- Fe-Pd-Bi compound FePd15Bi4 (P4/mmm): r²SCAN mean Fe Bader volume 11.2 Å^3, mean Pd Bader volume 16.5 Å^3, mean Bi Bader volume 18.8 Å^3